Simulation summary

r2SCAN, harmonic predicts that Pd2InAl (Fm-3m) has a min ω_opt(Γ) (r2SCAN, < 0 if imaginary) of 109 cm-1, a highest Γ-point phonon frequency without LO-TO splitting (r2SCAN) of 212 cm-1, a softest cell-doubling zone-boundary phonon in r2SCAN (imaginary frequencies given as negative) of 32 cm-1, a largest imaginary phonon frequency (r2SCAN, given as negative, 0 if none) of 0 cm-1, a phonon cutoff frequency from r2SCAN of 246 cm-1 and a r2SCAN phonon frequency averaged over all modes of 136 cm-1.

r²SCAN gives TiWNi6 (P4/mmm) a magnetic moment of 0.2 Bohr magnetons per atom.